First-principles data

At the HSE06 level, an O-vacancy defect near the HfO2(100) (orthorhombic)/SiO2 (amorphous) interface (1.8 Å into orthorhombic HfO2 from interface 2, site bonded to 3 Hf) (remark: one site in one model; a metastable level; not converged with the cell's size; this method missed its lab check) shows a Franck–Condon level for the 0 → -1 charge change, measured up from the VBM of orthorhombic HfO2 of 6.10 eV, an E(q = -1, geometry of q = 0) − E(q = -1, relaxed geometry) of 0.90 eV, a Franck–Condon level for the -1 → 0 charge change, measured up from the VBM of orthorhombic HfO2 of 4.09 eV, an E(q = 0, geometry of q = -1) − E(q = 0, relaxed geometry) of 1.11 eV and a mass-weighted displacement ΔQ between charge states 0 and -1 of 4.0 amu^½ Å.